Computed values

formula & system & functional & remark & a_iso(²⁷Al) [MHz] & ²⁷Al anisotropic hyperfine constant b (A∥ = a + 2b) [MHz] \\
\hline
sapphire (alumina) & Au_Al, charge 0, spin 1, about C3 symmetry, nucleus: Al with 6 O at 1.84 to 1.97 Å, 2.85 Å from the atom with the most spin, mean of 3 alike & hybrid DFT (HSE06) & the isotropic part lacks core polarization & -4.02 & 0.49 \\
aluminum nitride & Zn_Al–Zn_Al pair, charge 0, spin 1, about Cs symmetry, nucleus: Al with 4 N at 1.87 to 1.90 Å, 2.91 Å from the atom with the most spin & DD-PBE0 on HSE06 geometries & sensitive to the k-mesh; the isotropic part lacks core polarization & -10.7 & 0.44 \\